When the surface reaction RuF5(ads) + Al(ads) → RuF4(ads) + AlF(ads) on Ru(0001) bearing 13.8 preadsorbed Al per nm² (1.02 nm² of surface per periodic cell) is calculated with r2SCAN+rVV10//rev-vdW-DF2 (remark: the same calculation in rev-vdW-DF2 missed its lab check on clean surfaces' barriers; the barrier may be too high, as the path starts above the reactants' lowest state; further bonds break past the saddle), the transition-state destabilisation relative to the clean surface, both energies referenced to the gas (positive = less stable) is -0.43 eV.

We ran optB88-vdW//rev-vdW-DF2 on the reaction Ir(acac)3* → Ir(acac)2* + acac* on Ir(211) precovered with 4.4 Al per nm² (1.82 nm² cell, acac: acetylacetonate) (remark: the same calculation in rev-vdW-DF2 missed its lab check on clean surfaces' barriers; DFT didn't follow the whole path; the clean surface's value is doubtful) and found that its transition-state destabilisation relative to the clean surface, both energies referenced to the gas (positive = less stable) is -0.04 eV.

When the conversion of adsorbed CH3OH to adsorbed CH3O plus adsorbed hydrogen on Rh(111) covered beforehand by 1.3 hfac per nm² (1.57 nm² cell, hfac: hexafluoroacetylacetonate) is calculated with RPBE//rev-vdW-DF2 (remark: the barrier may be too high, as the path starts above the reactants' lowest state; the clean surface's cell may differ in width), the transition-state destabilisation relative to the clean surface, both energies referenced to the gas (positive = less stable) is 0.08 eV.

When the reaction Ni(iPr-dad)2* → Ni(CH3CH(CH3)NCHCHNC(CH3)CH3)(iPr-dad)* + H* on Ni/Si-terminated NiSi(111) precovered with 7.8 Ni per nm² (1.54 nm² cell, iPr-dad: 1,4-diisopropyl-1,4-diazabutadiene) is calculated with optB88-vdW//rev-vdW-DF2 (remark: the same calculation in rev-vdW-DF2 missed its lab check on clean surfaces' barriers; the barrier may be too high, as the path starts above the reactants' lowest state; it binds differently on the clean surface), the transition-state destabilisation relative to the clean surface, both energies referenced to the gas (positive = less stable) is -0.43 eV.

We ran r2SCAN+rVV10//rev-vdW-DF2 on the surface reaction NH3* → NH2* + H* over Mo(110) in the presence of 1.7 adsorbed acac groups per nm² (1.75 nm² cell, acac: acetylacetonate) (remark: the same calculation in rev-vdW-DF2 missed its lab check on clean surfaces' barriers; the search may have missed a lower arrangement of the layer; the clean surface's cell may differ in width) and found that its transition-state destabilisation relative to the clean surface, both energies referenced to the gas (positive = less stable) is 0.08 eV.